First-principles data

FeLu2MnO6 (P21/c)
functional: r²SCAN
energy of formation: -2.88 eV per atom

AgF2 (I-4m2)
functional: r²SCAN
density: 4.83 g/cm³
cohesive energy: 2.70 eV/atom
expt.: AgF2 (Pbca): density = 5.942 g/cm³ (293 K)

F6SbTl (R-3m)
functional: r²SCAN
net moment: 0.00 μB per atom

HgSiSrTe4 (C2)
functional: r²SCAN
energy of formation: -0.66 eV per atom

Rb3Co4O8 (P-4)
functional: r2SCAN+U
volume: 17.2 Å³ per atom

Al4CoNi2 (P4/mmm)
functional: r²SCAN
remark: the magnetic order is undecided
net moment: 0.20 μB per atom

Eu2PPt2Si (P-6m2)
functional: GGA-PBE
net moment: 0.00 μB per atom

LiNbS4Sr (I-4)
functional: r²SCAN
energy of formation: -1.54 eV per atom